Computed values

monoclinic zinc beryllium telluride (Zn₂Be₃Te₅) (space group C2), (2 2 1) surface plane | r2SCAN meta-GGA | surface energy 0.38 J/m²
Sc2Fe2RuAl (space group C2/m) | r2SCAN meta-GGA | shear modulus 62 GPa | Young's modulus 159 GPa
orthorhombic ordered In₀.₂₅Al₀.₇₅Sb (space group Pmn2₁) | r²SCAN+rVV10 | energy of formation -0.22 eV per atom
tetragonal Ag₄K₃Li₂S₁₂Sb₃ (space group I-4) | r²SCAN+rVV10 | energy of formation -0.66 eV per atom
orthorhombic TaO₂Cl (tantalum dioxide chloride) (space group Cmcm) | HSE06 hybrid DFT | energy of formation -2.50 eV per atom
(0 1 0) orthorhombic Nd-Ni-In compound Nd₂NiIn surface (space group Cmcm), without spin polarization | GGA-PBEsol | surface energy 0.87 J/m²
tetragonal barium calcium scandium oxide (BaCaSc₂O₅) (space group P4/mmm), (0 0 1) surface plane | r2SCAN meta-GGA | surface energy 0.89 J/m²
tetragonal cerium nickel oxide (Ce₇Ni₂O₁₆) (space group I4₁/amd) | r²SCAN+U | shear modulus 73 GPa | Young's modulus 193 GPa